Simulation summary

## Mn₂Ru₄Al₃In₃ (space group I4/mmm, #139)
LDA results
net magnetic moment μ: 0.5 Bohr magnetons per atom

## Mn₂CoZn (space group P4mm, #99)
PBEsol+SOC results
net magnetic moment μ: 1.7 Bohr magnetons per atom

## Fe₈Co₂InSn (space group I4/mmm, #139)
TM results
net magnetic moment μ: 1.9 Bohr magnetons per atom

## La₂CrMoO₈ (space group C2, #5), +3% uniaxial strain parallel to [001]
r2SCAN results
net magnetic moment μ: 0.2 Bohr magnetons per atom

## Ti₃Cu (space group Fm3̄m, #225), at the lattice parameters of Ti₃Ir
HSE06 results
remark: doubtful: the cells may be in different spin or electronic states, so their differences needn't come from the stated change
net magnetic moment μ: 1.3 Bohr magnetons per atom

## V2Mn3Al (space group P4/mmm)
AM05 results
remark: doubtful
net magnetic moment μ: 0.4 Bohr magnetons per atom

## FePd₂Pt (space group P4/mmm, #123)
r2SCAN results
net magnetic moment μ: 1.1 Bohr magnetons per atom

## Rb₂VCl₃F (space group Immm, #71), +0.8% uniaxial strain parallel to [001]
PBEsol+U results
remark: not the ground state
net magnetic moment μ: 0.4 Bohr magnetons per atom

## MnV₂O₄ (space group Fd3̄m, #227)
WC results
remark: not the ground state
net magnetic moment μ: 1.2 Bohr magnetons per atom
lab value: saturation moment per atom 0.293 μB (spinel, 4 K)

## CuCrO₂ (copper(I) chromite) (space group Cmcm, #63)
optB86b-vdW+U+SOC results
net magnetic moment μ: 0.0 Bohr magnetons per atom

## Eu₂Rh₄AsP₃ (space group Amm2, #38)
optB86b-vdW+U results
net magnetic moment μ: 1.4 Bohr magnetons per atom

## FeNi₂Se₄ (space group C2/m, #12)
HSE06 results
remark: doubtful
net magnetic moment μ: 0.3 Bohr magnetons per atom

## CrRu₂Pb (space group R3̄m, #166), at the lattice parameters of CrRu₂Sn
PBEsol results
net magnetic moment μ: 0.0 Bohr magnetons per atom

## ZrMoSi6 (space group P4/mmm)
PBEsol results
net magnetic moment μ: 0.0 Bohr magnetons per atom

## NbCo₃ (space group Fmmm, #69)
PBEsol results
net magnetic moment μ: 0.5 Bohr magnetons per atom
lab value: NbCo3 (C15, Fd-3m): saturation moment per atom 0.128 μB

## L12-ordered AuNi₃, at the lattice parameters of AuCu₃
LDA results
net magnetic moment μ: 0.4 Bohr magnetons per atom
lab value: unstrained Ni0.75Au0.25 (alloy, Fm-3m): saturation moment per atom 0.32 μB (quenched solid solution, from saturation magnetisation extrapolated to 0 K)